HfZr₂N (space group No. 71), (010) surface, 8.8 Å thick film by r2SCAN meta-GGA -> density of states N(E) averaged over approximately EF ± 0.2 eV 0.719 states/eV per atom
Fe7Co (space group R-3m), neutral Fe vacancy (site 3 of 4), 32-atom cell by r2SCAN meta-GGA -> density of states N(E) averaged over approximately EF ± 0.4 eV 0.613 states/eV per atom, spin polarization near EF -56.86 %, net spin magnetisation per cell 79.38 Bohr magnetons, maximum atom-resolved spin moment 2.996 Bohr magnetons
VNbO₄ (space group No. 12), (001) surface, 12.5 Å thick film by DFT (PBEsol) -> surface energy 0.8 J/m²
Al₃As₂Sb (space group No. 31) by DFT-LDA -> calculated band gap 0.7 eV